Computed values

Formula & Symmetry & Method & Result \\
\hline
Tl4SiS4 & Cc & r²SCAN+rVV10 & elastic stiffness constant C$_{44}$ 12.5 GPa; elastic stiffness constant C$_{55}$ 9.1 GPa; elastic stiffness constant C$_{66}$ 7.3 GPa; elastic stiffness constant C$_{15}$ -0.1 GPa; elastic stiffness constant C$_{25}$ 4.2 GPa; elastic stiffness constant C$_{35}$ 2.6 GPa \\
AgB2S4O16 & P-1 & DFT (r2SCAN) & width of the fully spin-polarized energy window below the VBM 0.22 eV; width of the fully spin-polarized energy window above the CBM 5.22 eV \\
Ir$_{3}$In$_{4}$ & R-3m & DFT (r2SCAN) & ΔH$_{f}$ -0.22 eV per atom \\
Ca$_{3}$Sc$_{2}$NpN$_{6}$ & C2/m & DFT (r2SCAN) & net magnetization 0.08 μB per atom \\